Calculated properties

Calculations on TaV2N3 (space group P-6m2) with GGA-PBEsol yield a VRH shear modulus G of 260.4 GPa, a Young's modulus (Voigt–Reuss–Hill average) of 626.8 GPa, an elastic stiffness coefficient c11 of 650.1 GPa, an elastic stiffness coefficient c12 of 198.8 GPa, an elastic stiffness coefficient c13 of 147.1 GPa and an elastic stiffness coefficient c33 of 903.1 GPa. Calculations on graphite (C) (space group P63/mmc) (-4.5% uniaxial strain along [11-20], other dimensions held) with LDA yield a ΔE vs. the undeformed cell of 63.93 meV atom⁻¹ and a σ_uniaxial (tensile > 0) of -55.08 GPa.